DFT results

DFT (PBE) run on HfOs (Pm-3m) (remark: doubtful) finished: mean Fermi velocity = 7.020 10⁵ m/s
r2SCAN+rVV10 run on D022 vanadium trialuminide (I4/mmm) finished: mean Fermi velocity = 2.234 10⁵ m/s
PBE+rVV10L run on hexagonal indium monoselenide (P6₃/mmc) (remark: doubtful) finished: mean Fermi velocity = 6.356 10⁵ m/s
TPSS run on cubic LaBi₃ (Pm3̄m) (remark: doubtful) finished: mean Fermi velocity = 8.123 10⁵ m/s